Computed values

| Compound | Space group | System | Theory | Remark | Result |
|---|---|---|---|---|---|
| cubic tungsten hexachloride | #229 | +1% isotropic strain within the (001) plane | HSE06 | - | theoretical lowest direct band-gap energy E_dir 2.779 eV |
| trigonal ordered InSe0.75S0.25 | #156 | P3m1 ordered phase, 0% dissimilar pairs | PBE+D3(BJ) | - | mass per unit volume 5.356 g/cm³; average nearest-neighbor distance 2.624 Å; a 3.987 Å; length of lattice vector c 32.80 Å |
| cubic hafnium nitride | #225 | in the TiN lattice | rev-vdW-DF2 | without LO-TO splitting | top zone-centre optical mode 703 cm^-1 |
| vanadium diselenide | - | two-dimensional crystal, in the VS2 lattice | LDA | - | lowest q = 0 optical phonon frequency ν_opt (minus sign if imaginary) 148.5 cm^-1 |